DFT results

Task: estimate the GGA-PBEsol result for CuPt-ordered In₂PAs [R3m].
Answer: cell parameter a 4.229 Å and c 20.77 Å

Task: estimate the LDA result for zinc on the indium site in InGa₃Te₄ [P3m1] (1 in 4) (remark: doubtful: it includes the strain energy of another functional's geometry).
Answer: substitution energy 0.37 eV

Q: What does PET-OMAD-S (machine-learned potential) give for the (001) surface of TiTa2N3 [I4/mmm] (6.5 Å film)?
A: The surface energy per unit area is 1.01 J m-2.

Task: estimate the SevenNet-0 (machine-learned potential) result for MgCd₃SnSiO₈ [R3m].
Answer: shear modulus (VRH average) 34.03 GPa, modulus of elasticity (Hill average) 93.81 GPa, ω_max(Γ) of the simulation cell 739.4 cm-1 and energy of mixing ΔE_mix (reference states: Mg₄SnSiO₈ and Cd₄SnSiO₈, both in space group F4̄3m) 21.23 meV per atom

Q: What does PET-OMAD-S (machine-learned potential) give for InGa₃PBi₂Sb [Cm]?
A: The shear modulus (VRH average) is 20.56 GPa, the modulus of elasticity (Hill average) is 53.83 GPa, the ω_max(Γ) of the simulation cell is 290.3 cm-1, the energy of mixing ΔE_mix (reference states: InGa₃PSb₃ and InGa₃PBi₃, both in space group R3m) is 3.644 meV per atom, the Poisson's ratio from the Hill-averaged bulk and shear moduli is 0.309 and the longitudinal sound velocity v_l (polycrystalline) is 3.410 km/s.

Task: estimate the MACE-MPA-0 (machine-learned potential) result for CdMg₂ZnO₄ [Amm2].
Answer: E_f -2.02 eV atom⁻¹

Q: What does GGA-PBEsol give for fluorine on the oxygen site (site 1 of 3) in BaSrTa₂O₆ [P4/mmm] (1 in 24)?
A: The density of electronic states g(E) within roughly 0.4 eV on either side of the Fermi level is 0.258 states/eV per atom.

Task: estimate the PW91 result for the (100) facet of t-hafnium(IV) oxide (10.8 Å film).
Answer: E_vac − E_CBM 1.95 eV
Measurements on HfO2 (phase not stated) find an electron affinity of 2.5 eV.